Calculated properties

transition-state theory on RPBE gives a single Zn adatom at a close-packed step of fcc Co(100) (remark: the same calculation in r2SCAN+rVV10 missed its lab check on barriers) a single-path rate of adatom descent at the step via the hopping mechanism at 25 °C of 8.9e+06 s⁻¹, a single-path rate of adatom descent at the step via the hopping mechanism at 100 °C of 1.2e+08 s⁻¹, a single-path rate of adatom descent at the step via the hopping mechanism at 250 °C of 2.5e+09 s⁻¹ and a single-path rate of adatom descent at the step via the hopping mechanism at 400 °C of 1.3e+10 s⁻¹.
transition-state theory on r2SCAN+rVV10 gives a single Bi adatom at an A step (with a square microfacet) of Ir(111) (remark: this method missed its lab check on barriers) a single-path rate of adatom descent at the step via the hopping mechanism at 25 °C of 7.2e+08 s⁻¹, a single-path rate of adatom descent at the step via the hopping mechanism at 100 °C of 3.2e+09 s⁻¹, a single-path rate of adatom descent at the step via the hopping mechanism at 250 °C of 1.8e+10 s⁻¹ and a single-path rate of adatom descent at the step via the hopping mechanism at 400 °C of 4.6e+10 s⁻¹.
transition-state theory on r2SCAN+rVV10 gives an isolated Mg adatom at the B-type step (triangular microfacet) on Al(111) (remark: this method missed its lab check on barriers) a single-path rate of adatom descent at the step via the hopping mechanism at 25 °C of 4.6e+09 s⁻¹, a single-path rate of adatom descent at the step via the hopping mechanism at 100 °C of 1.5e+10 s⁻¹ and a single-path rate of adatom descent at the step via the hopping mechanism at 250 °C of 6e+10 s⁻¹.
transition-state theory on PBEsol with r2SCAN+rVV10's prefactor predicts that a single Nb adatom at a close-packed step on vicinal W(110) (remark: the same calculation in r2SCAN+rVV10 missed its lab check on barriers) has a single-path rate of adatom descent at the step via the hopping mechanism at 25 °C of 4.9e-21 s⁻¹, a single-path rate of adatom descent at the step via the hopping mechanism at 100 °C of 1.9e-14 s⁻¹, a single-path rate of adatom descent at the step via the hopping mechanism at 250 °C of 6.1e-07 s⁻¹ and a single-path rate of adatom descent at the step via the hopping mechanism at 400 °C of 0.0089 s⁻¹.
transition-state theory on RPBE with r2SCAN+rVV10's prefactor predicts that a single cobalt adatom at an A-type step, with its square microfacet, on Re(0001) (remark: the same calculation in r2SCAN+rVV10 missed its lab check on barriers; functionals disagree on its spin) has a single-path rate of adatom descent at the step via the hopping mechanism at 25 °C of 90 s⁻¹, a single-path rate of adatom descent at the step via the hopping mechanism at 100 °C of 13000 s⁻¹, a single-path rate of adatom descent at the step via the hopping mechanism at 250 °C of 3.5e+06 s⁻¹ and a single-path rate of adatom descent at the step via the hopping mechanism at 400 °C of 7.9e+07 s⁻¹.
transition-state theory on r2SCAN+rVV10 predicts that a single Al adatom at a close-packed step on vicinal Ag(100) (remark: this method missed its lab check on barriers) has a single-path rate of adatom descent at the step via the hopping mechanism at 25 °C of 0.18 s⁻¹, a single-path rate of adatom descent at the step via the hopping mechanism at 100 °C of 96 s⁻¹, a single-path rate of adatom descent at the step via the hopping mechanism at 250 °C of 120000 s⁻¹ and a single-path rate of adatom descent at the step via the hopping mechanism at 400 °C of 6.5e+06 s⁻¹.
transition-state theory on PBEsol predicts that a single indium adatom at an A-type step, with its square microfacet, on Pd(111) (remark: the same calculation in r2SCAN+rVV10 missed its lab check on barriers) has a single-path rate of adatom descent at the step via the hopping mechanism at 25 °C of 440000 s⁻¹, a single-path rate of adatom descent at the step via the hopping mechanism at 100 °C of 8.9e+06 s⁻¹, a single-path rate of adatom descent at the step via the hopping mechanism at 250 °C of 2.7e+08 s⁻¹ and a single-path rate of adatom descent at the step via the hopping mechanism at 400 °C of 1.8e+09 s⁻¹.
transition-state theory on PBEsol with r2SCAN+rVV10's prefactor predicts that a single Sb adatom at a close-packed step on vicinal Pt(100) (remark: the same calculation in r2SCAN+rVV10 missed its lab check on barriers) has a single-path rate of adatom descent at the step via the hopping mechanism at 25 °C of 4.2e-10 s⁻¹, a single-path rate of adatom descent at the step via the hopping mechanism at 100 °C of 1e-05 s⁻¹, a single-path rate of adatom descent at the step via the hopping mechanism at 250 °C of 0.98 s⁻¹ and a single-path rate of adatom descent at the step via the hopping mechanism at 400 °C of 570 s⁻¹.
transition-state theory on PBEsol gives a single Zr adatom at a B-type step on Zr(0001) (remark: the same calculation in r2SCAN+rVV10 missed its lab check on barriers) a single-path rate of adatom descent at the step via the hopping mechanism at 25 °C of 5.3e-10 s⁻¹, a single-path rate of adatom descent at the step via the hopping mechanism at 100 °C of 1.1e-05 s⁻¹, a single-path rate of adatom descent at the step via the hopping mechanism at 250 °C of 0.87 s⁻¹ and a single-path rate of adatom descent at the step via the hopping mechanism at 400 °C of 460 s⁻¹.
transition-state theory on r2SCAN+rVV10 with PBEsol's prefactor gives an isolated In adatom at the B-type step (triangular microfacet) on Rh(111) (remark: this method missed its lab check on barriers; the slab's magnetism may be an artefact) a single-path rate of adatom descent at the step via the hopping mechanism at 25 °C of 440000 s⁻¹, a single-path rate of adatom descent at the step via the hopping mechanism at 100 °C of 8.5e+06 s⁻¹, a single-path rate of adatom descent at the step via the hopping mechanism at 250 °C of 2.5e+08 s⁻¹ and a single-path rate of adatom descent at the step via the hopping mechanism at 400 °C of 1.6e+09 s⁻¹.
transition-state theory on r2SCAN+rVV10 gives a single Sb adatom at a close-packed step on vicinal Au(100) (remark: this method missed its lab check on barriers) a single-path rate of adatom descent at the step via the hopping mechanism at 25 °C of 5.9e-08 s⁻¹, a single-path rate of adatom descent at the step via the hopping mechanism at 100 °C of 0.00051 s⁻¹, a single-path rate of adatom descent at the step via the hopping mechanism at 250 °C of 16 s⁻¹ and a single-path rate of adatom descent at the step via the hopping mechanism at 400 °C of 4800 s⁻¹.
transition-state theory on r2SCAN+rVV10 with PBEsol's prefactor gives a single In adatom at a close-packed step on vicinal Nb(110) (remark: this method missed its lab check on barriers; the program warned about an electronic state; the slab's magnetism may be an artefact) a single-path rate of adatom descent at the step via the hopping mechanism at 25 °C of 36 s⁻¹, a single-path rate of adatom descent at the step via the hopping mechanism at 100 °C of 5100 s⁻¹, a single-path rate of adatom descent at the step via the hopping mechanism at 250 °C of 1.4e+06 s⁻¹ and a single-path rate of adatom descent at the step via the hopping mechanism at 400 °C of 3.3e+07 s⁻¹.